Simulation summary

At the r2SCAN level, La2Cu2Ag [Cmmm, no. 65] shows a formation enthalpy of -0.22 eV per atom.